When Au₃GeTe₄ (No. 121) is calculated with r2SCAN+rVV10, the calculated band gap is 0.00 eV. When LuCuO2 (P63/mmc) is calculated with DD-r2SCANH with spin-orbit coupling, the calculated band gap is 4.51 eV. We ran HSE06 on RbK3Cu12Se8 (R-3m) and found that its calculated band gap is 2.03 eV. We ran r2SCAN+rVV10 on ThHf₂N₄ (No. 62) and found that its calculated band gap is 0.56 eV. We ran G0W0 with spin-orbit coupling on SnGe7Te8 (R3m) and found that its calculated band gap is 0.57 eV. We ran DD-RSH-CAM on Mg₁₈Ti₆O₂₃ (No. 47) and found that its calculated band gap is 1.73 eV. When W17InAs2 (I-4m2) is calculated with r2SCAN, the calculated band gap is 0.00 eV. We ran DD-r2SCANH on normal spinel magnesium orthotitanate (No. 227) and found that its calculated band gap is 7.74 eV. We ran r2SCANh on In2Ga13RhO24 (P-1) and found that its calculated band gap is 2.63 eV. We ran evGW0 on Li₂HgSn₂F₁₂ (No. 149) and found that its calculated band gap is 7.56 eV. When Sr₄AcAsSe₄ (No. 129) is calculated with r2SCAN+rVV10, the calculated band gap is 0.50 eV. When CsGdF₄ (No. 62) is calculated with HSE06, the calculated band gap is 8.76 eV. We ran HSE06 on Be₆CdH₁₂ (No. 148) and found that its calculated band gap is 3.23 eV. We ran r2SCAN on GdIn₃Ga₈F₃₆ (No. 150) and found that its calculated band gap is 5.33 eV. We ran r2SCAN+U on CrMoO3 (R-3) and found that its calculated band gap is 2.93 eV. When KAs (Cmcm) is calculated with HSE06+D3, the calculated band gap is 0.00 eV.